DFT results

hydroxylated anatase TiO₂(001) at a terminal OH coverage of 4.7 nm⁻², C atom (bonded to H and 2 C; one of 3 alike) of intact adsorbed pyridine, coverage 0.78 per nm² by r²SCAN on r²SCAN+rVV10 geometries (remark: the real surface's full reconstruction is left out) => initial-state Bader charge of C (no core hole) 0.21 e, Bader charge of C with the core hole (hole charge included) -1.24 e, extra electrons in the adsorbate's Bader volumes with the core hole relative to the ground state (overestimate of charge transfer) 0.12, peak-to-peak variation of the initial-state carbon 1s shift among like atoms 0.34 eV
hydroxylated monoclinic HfO2(001), with 7.6 bridging OH per nm², C atom (in C7H11HfN; bonded to H, 2 C and Hf; one of 5 alike) of the adsorbed product of the step O-H* + O-Hf(C5H5)(NMe2)2* → (O)2Hf(C5H5)(NMe2)* + HNMe2 (earlier: HfCp(NMe2)3 binds at O-H and loses NMe2 as HNMe2), coverage 0.95 per nm² by r²SCAN on r²SCAN+rVV10 geometries (remark: the product may have lower forms) => initial-state Bader charge of C (no core hole) -0.15 e, Bader charge of C with the core hole (hole charge included) -1.25 e, extra electrons in the adsorbate's Bader volumes with the core hole relative to the ground state (overestimate of charge transfer) 0.21, peak-to-peak variation of the initial-state carbon 1s shift among like atoms 0.13 eV